Calculated properties

Zr8ZnO9 in P1, dopants on nearby sites by hybrid DFT (HSE06) → density of states N(E) averaged over approximately EF ± 0.4 eV 0.187 states/eV per atom
InGaS3 in Cc by DFT (PBEsol) → E_f -0.61 eV/atom
HfAu5Zn4 in P4/mmm, Ga substitutional on Zn (GaZn) (site 1 of 2), 1/16 substitution by DFT (r2SCAN) → density of states N(E) averaged over approximately EF ± 0.4 eV 0.363 states/eV per atom
BeCdHgTe3 in Cm by r2SCAN-L → effective mass of electrons 0.10 m0
Rb2NbCl6 in Fm-3m, (111) surface, thickness t = 23.0 Å by PBEsol+DMFT → largest paramagnetic-state d-shell local moment at long times 0.920 Bohr magnetons, maximum instantaneous local moment of a d shell 1.592 Bohr magnetons
Hf3Ta2Ga3 in P-31m, neutral Hf vacancy, 48-atom cell by DFT (r2SCAN) → density of states N(E) averaged over approximately EF ± 0.4 eV 0.596 states/eV per atom
CuBiSF2 in Cmcm, (110) surface, thickness t = 11.0 Å by r2SCAN+SOC → CBM depth below vacuum 3.65 eV
K2HSBr in P21/m, (010) surface, 7.2 Å film by HSE12s → computed Eg^dir 3.937 eV
BaPd4B in Pnma, Au substitutional on Pd (AuPd) (11-fold site), 1/16 substitution by DFT (PBEsol) → substitution energy E_sub 0.08 eV
SrCo4Ge6 in I-42m by hybrid DFT (HSE06) (remark: doubtful: it includes the strain energy of another functional's geometry) → E_f -0.08 eV/atom
Ti4CoCu3 in P4mm by DFT (PBEsol) → density of states N(E) averaged over approximately EF ± 0.4 eV 0.901 states/eV per atom
Ti4Pd in I4/mmm by DFT (r2SCAN) → cell length a 3.093 Å, cell length c 17.21 Å, mass density 6.010 g/cm3, average nearest-neighbor distance 2.754 Å, minimum distance between any two atoms 2.731 Å
2H-TaSe2 in P63/mmc, Sn substituting for Ta, 1 in 8 by r2SCAN+D3(BJ) (remark: doubtful: the cell's symmetry or starting geometry may have kept it from a lower structure) → density of states N(E) averaged over approximately EF ± 0.4 eV 0.539 states/eV per atom
Zr4GeC2As, slab cut parallel to the (11-20) plane, around 8 Å in thickness by hybrid DFT (HSE06) → density of states N(E) averaged over approximately EF ± 0.2 eV 0.287 states/eV per atom
ordered Ge0.25Si0.75 in Pmmn, (001) surface, H-capped slab of thickness 21.9 Å by DFT (LDA) (remark: doubtful: the cell isn't fully relaxed) → CBM depth below vacuum 4.14 eV
CdCN2 in R-3m, Ru substitutional on Cd (RuCd), 1/8 substitution by optB86b-vdW (remark: doubtful: it includes the strain energy of another functional's geometry) → substitution energy E_sub 1.83 eV